DFT results

At the r²SCAN with a full core hole level, an O atom (of a hydroxyl; neighbours Zn at 2.05 Å (which has 5 O), In at 2.22 Å (6 O), In at 2.25 Å (6 O); H at 0.967 Å; 0.97 Å from the defect) at interstitial H (charge +1; as a hydroxyl; nearest metals Zn at 2.6 Å, In at 2.7 Å, In at 2.8 Å, Ga at 3.2 Å and Ga at 3.2 Å) in amorphous InGaZnO4 of low density (5.53 g/cm³) (1 eV broadening, energy scale calibrated to ZnO's measured peak) (remark: not checked against measurements; a learned potential made the glass; includes a lasting rearrangement of the glass) shows a X-ray absorption cross-section σ at O K-edge peak 1 of 4 of 1.21 Mb, an O K-edge absorption cross section at the 2nd of 4 peaks of 1.08 Mb, a σ_peak (O K-edge XAS, peak 3 of 4) of 1.07 Mb and an oxygen K-edge X-ray absorption cross section at peak 4 of 4 of 0.46 Mb.
At the LAK with a full core hole on r²SCAN geometries level, an O atom (neighbours Ga at 1.86 Å (which has 4 O), Zn at 1.99 Å (4 O), In at 2.04 Å (4 O)) in a-InGaZnO (In:Ga:Zn = 3:2:1) (pristine, quenched model 5, 1 eV broadening, energies calibrated against the measured ZnO peak) (remark: not checked against measurements; a learned potential made the glass) shows a X-ray absorption cross-section σ at O K-edge peak 1 of 4 of 0.91 Mb, an O K-edge absorption cross section at the 2nd of 4 peaks of 0.84 Mb, a σ_peak (O K-edge XAS, peak 3 of 4) of 0.46 Mb and an oxygen K-edge X-ray absorption cross section at peak 4 of 4 of 0.41 Mb.
At the r²SCAN with half a core hole level, an O atom (neighbours Ga at 1.83 Å (which has 4 O), Ga at 1.89 Å (5 O), Ga at 1.93 Å (3 O); 3.0 Å from the defect) at an O vacancy (charge 0; the missing O was bonded to 3 Ga; nearest metals Ga at 1.5 Å, Ga at 1.6 Å, Ga at 2.3 Å, Ga at 3.4 Å and Ga at 3.4 Å) in non-crystalline Ga-Zn oxide of metal composition Ga:Zn = 5:1 (1 eV broadening, energies calibrated against the measured ZnO peak) (remark: not checked against measurements; a learned potential made the glass) shows a X-ray absorption cross-section σ at O K-edge peak 1 of 4 of 1.15 Mb, an O K-edge absorption cross section at the 2nd of 4 peaks of 1.03 Mb, a σ_peak (O K-edge XAS, peak 3 of 4) of 0.97 Mb and an oxygen K-edge X-ray absorption cross section at peak 4 of 4 of 0.52 Mb.